NaLi2Ni2O4 (space group C2/m, No. 12) was studied in r²SCAN (remark: the magnetic order is undecided), where its largest site-resolved magnetic moment equals 0.40 μ_B, its magnetization equals 0.13 T, its unsigned degree of spin polarisation at E_F equals 100 % and its lowest energy among non-FM spin configurations, referenced to FM equals 0.0 meV per magnetic atom.

Within r²SCAN, Nd6O7Se2 (101) (space group P2/m, No. 10) (remark: 4f levels left out) is found to have a VBM depth below vacuum of 4.56 eV.

perovskite CaSnO3 (101) was studied in r²SCAN, where its E_surf equals 1.44 J/m2.

Cd5OS4 (space group I-4m2, No. 119) was studied in r²SCAN, where its net magnetization equals 0.00 Bohr magnetons per atom.

The (010) surface of Ga5Al3GeO14 (space group Cm) was studied in r²SCAN, where its E_surf equals 1.86 J/m2.

ZrMnSi (space group P-62m, No. 189) was studied in r²SCAN, where its largest site-resolved magnetic moment equals 3.26 μ_B, its magnetization equals 0.64 T, its unsigned degree of spin polarisation at E_F equals 43 % and its lowest energy among non-FM spin configurations, referenced to FM equals 89 meV per magnetic atom.

Within band alignment in G0W0 (on r²SCAN's bands), the (001) surface of KNaGa2Ti4O12 (space group P-1) is found to have a G0W0 ionization potential of the most stable surface of 5.70 eV and an electron affinity χ of the lowest-energy surface from G_0W_0 of 0.26 eV.

TaVSiO7 (space group P213, No. 198) was studied in r²SCAN, where its mean atomic volume equals 15.6 Å3/atom.

CsNaTh5Sb6 (space group R3m, No. 160) was studied in r²SCAN+rVV10, where its energy relative to competing phases equals 48 meV per atom.

Within HSEsol, Ag5MgBeAl5Te12 (space group C2) is found to have an E_f of -0.50 eV per atom.

Mo2N3 (space group P63/mcm) (no spin) was studied in r²SCAN+rVV10, where its E_f equals -0.58 eV per atom.

Within r²SCAN, the (001) surface of ThV2Si2N (space group P4/mmm) is found to have an E_surf of 1.79 J/m2.

Within r²SCAN+U+rVV10, Cu15O8 (space group R-3m, No. 166) is found to have an E_f of -0.54 eV per atom.

Within r²SCAN, against HSE06's band edges, a H interstitial in Ca3Al3TaSi2O14 (space group P321, No. 150) is found to have a depth of the donor charge transition level from the CBM of 2.09 eV, a distance of the deepest charge transition level from the closer band edge of 2.09 eV, an acceptor ionization energy of 4.30 eV and a defect formation energy of the +1 hydrogen interstitial at the valence band edge with respect to gaseous H2 of -2.47 eV.

Ni38TeO40 (space group Cm, No. 8) was studied in r²SCAN+U, where its volumetric mass density equals 6.71 g/cm^3 and its energy relative to competing phases equals 40 meV per atom.

Heusler Co2ZrSn (space group Fm-3m) was studied in r²SCAN, where its bulk modulus equals 162 GPa.